We ran r²SCAN ΔSCF on r²SCAN+rVV10 geometries on a surface Cu atom (bonded to 7 Cu, and to C and Co of the adsorbate; 0.1 Å above the adsorbate-free surface's top heavy atom; one of 3 alike) beside the adsorbed product of the step CoCp(CO)2 → Co(C5H5)(CO)* + CO* on adsorbate-free Cu(110) (coverage 0.93 per nm²) (remark: its lab check passed, but had no case like this; the product may have lower forms) and found that its Cu 2p3/2 binding energy (referenced to the Fermi level, calibrated to one measured line) is 932.67 eV, its Cu 2p3/2 binding energy shift relative to the substrate peak is -0.14 eV, its initial-state part of BE(Cu 2p3/2) − BE(substrate Cu 2p3/2) is -0.34 eV and its core-hole screening contribution to the Cu 2p3/2 BE shift relative to the substrate signal is 0.20 eV.

When an interstitial Ni atom ($\mathrm{Ni_{i}}$) in sapphire (aluminium oxide) (charge -1, spin 1/2, about C1 symmetry, nucleus: O with 4 Al at 1.81 to 2.01 Å and 1 Ni at 2.22 Å, 2.22 Å from the atom with the most spin) is calculated with HSE06 hybrid DFT (remark: this charge is never the stable one), the spin-up minus spin-down p occupation in the atom's PAW sphere is 0.052 electrons.

We ran RPBE//r²SCAN+rVV10 on the etch step (*Ge)2GeBr2 + HCl(g) → (*Ge)GeBr2Cl + *GeH (HCl breaking the Ge-Ge back bond; once the site has reacted with 1 Br2) on Ge(100)-(2×1):Br with one Br per dimer atom (1.28 nm² cell) (remark: not checked against measurements; includes the strain of a crowded layer; one ligand starts as a bridge to another atom; other bonds change too) and found that its energy change on forming the product from the separated reactants is 0.50 eV.

When the band of the rock of CH3 bonded to Si (mixed with the antisymmetric Si-C stretch of CH3 bonded to Si; the 2nd highest in wavenumber of 3 such; 2 modes per cell) at the reacting site before the step O-SiMe3* + ZrCp(NMe2)3 → O-Zr(C5H5)(NMe2)2* + SiMe3(NMe2) (earlier: SiMe3(NMe2) binds at O-H and loses NMe2 as HNMe2) on low-cristobalite SiO$_{2}$(101) (single-silanol coverage: 4.9 nm⁻²) (1.6 nm² cell) is calculated with r²SCAN+rVV10, the assigned motion's contribution to the vibrational band is 58 %.